First-principles data

HSE06 hybrid DFT gives hexagonal ZnAuNd2Si2 (space group P-6m2) (remark: doubtful: the run may have ended in a false, metastable or unconverged electronic or spin state) a N(E) within ~0.2 eV of E_F of 1.055 states/eV per atom, a spin polarization ratio near the Fermi energy of 92.12 % and a largest on-site spin moment of 3.560 μ_B. OFR2 gives rhombohedral Ag2AuNi (space group R3m) a N(E) within ~0.2 eV of E_F of 0.648 states/eV per atom, a mean Fermi velocity ⟨v_F⟩ of 4.898 10⁵ m/s, a spin polarization ratio near the Fermi energy of -39.77 % and a largest on-site spin moment of 0.370 μ_B. vdW-DF-cx predicts that cubic NiGe (space group P213) (remark: doubtful: the average over energy may be far from the value at the Fermi level itself, and can even change the other way) has a N(E) within ~0.2 eV of E_F of 0.426 states/eV per atom. r2SCAN+rVV10 gives trigonal MnSeF (space group P3m1) (applied [11-20]–[1-100] shear of +0.75%) a N(E) within ~0.2 eV of E_F of 0.324 states/eV per atom, a mean Fermi velocity ⟨v_F⟩ of 3.210 10⁵ m/s, a spin polarization ratio near the Fermi energy of 99.99 %, a largest on-site spin moment of 3.985 μ_B, an E(ε) − E(0) of 0.062 meV atom⁻¹ and a shear stress of 0.165 GPa. HSE06 hybrid DFT gives tetragonal NiFe5 (space group P4/mmm) (remark: not the ground state) a N(E) within ~0.2 eV of E_F of 0.392 states/eV per atom, a spin polarization ratio near the Fermi energy of -40.41 % and a largest on-site spin moment of 3.229 μ_B. HSE06 hybrid DFT predicts that orthorhombic NiRu3 (space group Pmm2) has a N(E) within ~0.2 eV of E_F of 0.752 states/eV per atom and a mean Fermi velocity ⟨v_F⟩ of 4.602 10⁵ m/s. DFT-LDA gives tetragonal SnPbIn2Rb2 (space group P4mm) (remark: doubtful) a N(E) within ~0.2 eV of E_F of 0.188 states/eV per atom. PBEsol+SOC predicts that monoclinic W3Ta (space group P2/m) has a N(E) within ~0.2 eV of E_F of 0.337 states/eV per atom and a mean Fermi velocity ⟨v_F⟩ of 7.378 10⁵ m/s.